Within r2SCAN+rVV10, S6Ta2Ti (C2/m) is found to have a C46 of 30.5 GPa.
Within r2SCAN, Sc5O6 (C2/m) is found to have a C44 of 118 GPa, a C55 of 120 GPa, a C66 of 106 GPa, a C15 of -16.2 GPa, a C25 of 21.7 GPa and a C35 of 1.0 GPa.
Hf3InPd12 (P4/mmm) was studied in r2SCAN, where its C11 equals 270 GPa, its C12 equals 144 GPa, its C13 equals 141 GPa, its C33 equals 264 GPa, its C44 equals 101 GPa and its C66 equals 105 GPa.
Within r2SCAN, Sc6AsP2S3 (C2/m) is found to have a C44 of 93.4 GPa, a C55 of 60.4 GPa, a C66 of 58.2 GPa, a C15 of 17.0 GPa, a C25 of -7.9 GPa and a C35 of -5.2 GPa.
Within r2SCAN, As4MgZr3 (Cmmm) is found to have a C44 of 44.4 GPa, a C55 of 100 GPa and a C66 of 42.0 GPa.
InNa3O8P2 (C2/m) was studied in r2SCAN, where its C44 equals 32.0 GPa, its C55 equals 48.5 GPa, its C66 equals 38.7 GPa, its C15 equals 5.4 GPa, its C25 equals 9.8 GPa and its C35 equals 6.3 GPa.
Within r2SCAN, CuCd(AsO4)(OH) (Pnma) is found to have a C11 of 191 GPa, a C12 of 61.4 GPa, a C13 of 74.1 GPa, a C22 of 176 GPa, a C23 of 63.4 GPa and a C33 of 134 GPa.
Within r2SCAN, Ag3Cu3P2S8 (P1) is found to have a C11 of 127 GPa, a C12 of 49.5 GPa, a C13 of 53.1 GPa, a C22 of 98.1 GPa, a C23 of 57.8 GPa and a C33 of 99.8 GPa.
Within r2SCAN+rVV10, Ba2MgS3 (Pnma) is found to have a C11 of 85.9 GPa, a C12 of 25.1 GPa, a C13 of 27.1 GPa, a C22 of 82.1 GPa, a C23 of 35.0 GPa and a C33 of 85.0 GPa.
Sr4Cu3Ga (Pmm2) was studied in r2SCAN, where its C44 equals 19.6 GPa, its C55 equals 18.2 GPa and its C66 equals 14.0 GPa.
Ag3MnO8P2 (P-1) was studied in r2SCAN+U, where its C44 equals 31.7 GPa, its C55 equals 42.6 GPa, its C66 equals 42.9 GPa, its C14 equals 5.2 GPa, its C15 equals -6.2 GPa and its C16 equals 8.7 GPa.
Within r2SCAN, CaHfO3 (calcium hafnate) (R-3) is found to have a C11 of 274 GPa, a C12 of 133 GPa, a C13 of 80.4 GPa, a C33 of 185 GPa, a C44 of 60.5 GPa and a C14 of 8.9 GPa.
GdF3 (gadolinium fluoride) (Pnma) was studied in r2SCAN, where its C11 equals 210 GPa, its C12 equals 96.0 GPa, its C13 equals 114 GPa, its C22 equals 237 GPa, its C23 equals 65.3 GPa and its C33 equals 160 GPa.
Within r2SCAN, CoCu2Ni8 (C2/m) is found to have a C46 of -1.7 GPa.
Within r2SCAN, Co2MoRh (Cmcm) is found to have a C44 of 104 GPa, a C55 of 110 GPa and a C66 of 137 GPa.
Within r2SCAN, CeGe3Ir (I4mm) is found to have a C11 of 197 GPa, a C12 of 58.8 GPa, a C13 of 75.4 GPa, a C33 of 187 GPa, a C44 of 43.1 GPa and a C66 of 53.2 GPa.